Task: estimate the r2SCAN molecular dynamics result for the recoil ejection of W from the surface of bare W(100) (kick 25° from the outward normal at a random open azimuth to the W atom, which has 9 W-W bonds to the surface and is outermost, 0.80 nm² cell at 0 K, one trajectory after a recoil of 13.4 eV).
Answer: local magnetic moment in the atomic spheres of the W at 153.09 fs 4.20 μ_B, local magnetic moment in the atomic spheres of the W at 194.86 fs 4.38 μ_B, local magnetic moment in the atomic spheres of the W at 251.62 fs 4.51 μ_B and local magnetic moment in the atomic spheres of the W at 319.02 fs 4.56 μ_B